* the gas-phase protolysis NbBr5 + CH3OH → Nb(CH3O)Br4 + HBr: PBE0-D3(BJ)//ωB97X-D3(BJ) (remark: the same calculation in ωB97M-V missed its lab check on transition metals' reaction enthalpies) reaction enthalpy at 298 K -33.5 kJ/mol
* gas-phase reaction ScF3 + H2O → ScF2(OH) + HF: r²SCAN-D4//PBE0-D3(BJ) (remark: not checked against measurements) reaction enthalpy at 298 K 54.8 kJ/mol
* gas-phase reaction Al(OiPr)3 + H2S → Al(OiPr)2(SH) + iPrOH: PBE0-D3(BJ) (remark: not checked against measurements) reaction enthalpy at 298 K 18.4 kJ/mol, reaction entropy at 298 K and 1 bar 44 J/(mol K)
* the gas-phase reaction Ti(NEtMe)4 + SiH4 → TiH(NEtMe)3 + SiH3(NEtMe): ωB97M(2)//PBE0-D3(BJ) (remark: not checked against measurements) reaction enthalpy at 298 K 56.3 kJ/mol
* the gas-phase oxidative addition WCp2 + SiH4 → WH(SiH3)Cp2: PW6B95-D3(BJ)//ωB97X-D3(BJ) (remark: the same calculation in ωB97M-V missed its lab check on transition metals' reaction enthalpies; strong spin-orbit coupling is left out) reaction enthalpy at 298 K -196.8 kJ/mol
* the gas-phase ligand exchange InF3 + AlH3 → InHF2 + AlH2F: PBE0-D3(BJ)//ωB97X-D3(BJ) (remark: not checked against measurements) reaction enthalpy at 298 K -171.4 kJ/mol
* gas-phase reaction Pb(NEtMe)4 → Pb(NHMe)(NEtMe)3 + C2H4: r²SCAN-D4//PBE0-D3(BJ) (remark: not checked against measurements) reaction enthalpy at 298 K 79.5 kJ/mol
* gas-phase reaction La(OEt)3 + NH3 → La(NH2)(OEt)2 + EtOH: ωB97M(2)//PBE0-D3(BJ) (remark: not checked against measurements) reaction enthalpy at 298 K 88.5 kJ/mol
* homogeneous gas-phase protolytic reaction between AlCl3 and H2O2 producing Al(OOH)Cl2 and HCl: ωB97M-V//ωB97X-D3(BJ) reaction enthalpy at 298 K 2.2 kJ/mol, Gibbs energy of reaction at 100 °C and 1 bar 6.4 kJ/mol, Gibbs energy of reaction at 200 °C and 1 bar 7.3 kJ/mol, Gibbs energy of reaction at 300 °C and 1 bar 8.1 kJ/mol, Gibbs energy of reaction at 400 °C and 1 bar 8.8 kJ/mol
* gas-phase reaction CH3CH(CH3)CH3 → CH3C(CH3)CH3 + H: ωB97M-V//PBE0-D3(BJ) (remark: not checked against measurements) reaction enthalpy at 298 K 400.8 kJ/mol
* gas-phase reaction Rh(acac)(cod) → Rh(acac) + cod, acac: acetylacetonate, cod: 1,5-cyclooctadiene: ωB97M-V//PBE0-D3(BJ) (remark: not checked against measurements; unsure, as CCSD(T) disagrees; spin-contaminated; a ground state's spin is unsure) reaction enthalpy at 298 K 349.4 kJ/mol
* gas-phase SiH$_{4}$ activation by Co(CO)$_{3}$ through oxidative addition to yield CoH(SiH$_{3}$)(CO)$_{3}$: PBE0-D3(BJ)//ωB97X-D3(BJ) (remark: the same calculation in ωB97M-V missed its lab check on transition metals' reaction enthalpies; the bond is only partly broken in the product) reaction enthalpy at 298 K -54.1 kJ/mol